Calculated properties

## Sn2GeS6 (R-3)
r2SCAN+rVV10 results
electron effective mass: 0.42 m_e

## C₃₀H₂₀ (P1̄), at a pressure of 2 GPa
AK13 results
remark: doubtful
electron effective mass: 5.02 m_e